First-principles data

When Sn3S5Se [No. 156] is calculated with PET-OMat-S+D3(BJ) (machine-learned potential), the V/N is 23.2 Å³ per atom. We ran DFT (PBE) on Cd4S2SeTe [P3m1] and found that its lowest zone-center optical phonon frequency (negative if imaginary) is 24.18 cm^-1. When PdNiSi2 [No. 11] is calculated with MACE-MPA-0 (machine-learned potential), the V/N is 13.4 Å³ per atom. We ran DFT (LDA) on rock-salt ZrN [No. 225] (+3% isotropic strain within the (110) plane) and found that its electronic density of states near the Fermi level (within about 0.2 eV) is 0.330 states/eV per atom and its Fermi-surface average of v_F is 9.955 10⁵ m/s.